First-principles data

compound & case & method & remark & result \\
\hline
elementary step Ti(CH$_{3}$)Cl$_{3}$* + H* → Ti(CH$_{3}$)Cl$_{2}$* + HCl* on N/Ti-terminated TiN(100) & - & harmonic transition-state theory on RPBE//rev-vdW-DF2 & freeing the products takes more than this barrier; the path's real top is probably higher; only an estimate, as no saddle converged; a reactant or product has no intact minimum & log10 of the forward rate constant in site⁻¹ s⁻¹ at 200 °C and unit coverages -5.3; log10 of the forward rate constant in site⁻¹ s⁻¹ at 300 °C and unit coverages -1.6; log10 of the forward rate constant in site⁻¹ s⁻¹ at 400 °C and unit coverages 0.9 \\
bare Ru(0001) surface & band of the antisymmetric deformation of CH3 bonded to three Ru (2 modes per cell) at the reacting site after the step NMe2* → NMe* + CH3* (earlier: NMe2 is adsorbed alone), lateral cell size 1.0 nm² & r2SCAN+rVV10 & not checked against measurements; the product may have lower forms & surface-normal component of the infrared intensity per cell 0.0 km/mol \\